Simulation summary

[DFT-HSE06] diamond-cubic Ge, aluminum-nitrogen pair (Al_Ge–N_Ge): complex binding energy ((Al_Ge–N_Ge)⁰ formed from Al_Ge¹⁻ + N_Ge¹⁺, energy cost of separating the pair) = 1.28 eV, complex binding energy ((Al_Ge–N_Ge)²⁻ formed from Al_Ge¹⁻ + N_Ge¹⁻, energy cost of separating the pair) = 0.90 eV
[PBE0] β-Ga2O3 (C2/m), Cl on O's site next to Cl on O's site: complex binding energy ((Cl_O–Cl_O)²⁺ formed from Cl_O¹⁺ + Cl_O¹⁺, energy cost of separating the pair) = -0.33 eV